Computed values

r2SCAN+rVV10 gives W4Se5Te3 in P3m1 (+2% uniaxial strain along [1-100]) an energy relative to the unstrained structure of 4.565 meV atom⁻¹ and a σ (uniaxial, tension positive) of 3.219 GPa.
LDA gives Sn3TeSe5 in R3 (+0.75% biaxial strain in the (0001) plane) an energy relative to the unstrained structure of 0.848 meV atom⁻¹ and a ⟨σ∥⟩ (tension positive) of 0.713 GPa.
HSE06 gives L12 Pd3V (+0.75% uniaxial strain along [111]) (remark: not the ground state; doubtful) an energy relative to the unstrained structure of 0.600 meV atom⁻¹ and a σ (uniaxial, tension positive) of 1.680 GPa.
rev-vdW-DF2 predicts that cinnabar (HgS) in P3_221 (+0.75% uniaxial strain along [0001]) has an energy relative to the unstrained structure of 0.144 meV atom⁻¹ and a σ (uniaxial, tension positive) of 0.279 GPa.